Simulation summary

Task: estimate the MACE-MPA-0 (machine-learned potential) result for monoclinic Na2ZnSiO4 in Pc.
Answer: ΔE_f -2.3 eV per atom